## coherently strained Si₀.₅Ge₀.₅ on (001) silicon, Si vacancy (charge -1; spin moment 1 μB; 3.4 Å into the Si from the interface; nearest its centre are Si at 0.8 Å, Si at 2.1 Å and Si at 2.2 Å) in a stack
PBEsol on HSE06 geometries results
remark: atoms' shifts narrowly missed their lab check; one small model of the interface; atoms move off their sites
defect-induced Si 2p core-level binding-energy shift without final-state effects, for an individual atom 3.6 Å from the defect centre: -0.08 eV
mean initial-state Si 2p core-level shift (CLS) in binding energy due to the defect for 2 atoms at 3.7 Å from its centre: -0.11 eV
change in Si 2p binding energy on introducing the defect (initial-state model, 3-atom average for the lower-valued of 2 kinds of site 3.8 Å from the defect centre): -0.28 eV
initial-state Si 2p BE shift due to the defect for the atom with the higher of 2 distinct values 3.8 Å from its center: -0.25 eV
mean initial-state Si 2p core-level shift (CLS) in binding energy due to the defect for 3 atoms at 3.9 Å from its centre: -0.33 eV
defect-induced Si 2p core-level binding-energy shift without final-state effects, for an individual atom 4.4 Å from the defect centre: -0.19 eV